First-principles data

orthorhombic cesium gallium phosphide (CsGaP) [Immm, no. 71]; HSEsol; atomic volume: 31.9 Å3/atom
Mo2BC [Cmcm]; GGA-PBEsol; atomic volume: 10.2 Å3/atom
orthorhombic TaNb₂Ru₃ intermetallic [Pmma, no. 51]; r²SCAN; atomic volume: 15.8 Å3/atom
orthorhombic Pr₃SbO₇ [Cmcm, no. 63]; HSE06; atomic volume: 14.7 Å3/atom
hexagonal Y₄GeN₃ [P6₃/mmc, no. 194]; r²SCAN; atomic volume: 16.9 Å3/atom
cubic magnesium beryllium selenide (Mg₂₆BeSe₂₇) [Fm3̄m, no. 225]; B3LYP; atomic volume: 20.9 Å3/atom
tetragonal ZrPd₂ intermetallic [I4/mmm, no. 139]; r²SCAN; atomic volume: 17.2 Å3/atom
monoclinic copper telluride (Cu₂Te) [C2/m, no. 12]; r²SCAN+rVV10; atomic volume: 18.7 Å3/atom
La2SnO [P4/nmm]; r²SCAN; atomic volume: 26.7 Å3/atom
tetragonal yttrium tin selenide (Y₂SnSe) [I4₁/amd, no. 141]; r²SCAN; atomic volume: 27.3 Å3/atom
hexagonal scandium cobalt arsenide (ScCo₆As₄) [P6̄m2, no. 187]; r²SCAN; atomic volume: 12.9 Å3/atom
rhombohedral Zr₃Pd₄ intermetallic [R3̄, no. 148]; r²SCAN; atomic volume: 18.1 Å3/atom
rhombohedral Ta₁₆W₁₆Ni intermetallic [R3̄m, no. 166], non-spin-polarized; r²SCAN; atomic volume: 16.8 Å3/atom
Mn2Co3Al [Cmmm]; r²SCAN; atomic volume: 11.4 Å3/atom
Ag2CdGeTeSe3 [Cm]; r²SCAN+rVV10; atomic volume: 27.2 Å3/atom
orthorhombic hafnium titanium nitride (HfTi₃N₄) [Cmmm, no. 65]; r²SCAN; atomic volume: 10.1 Å3/atom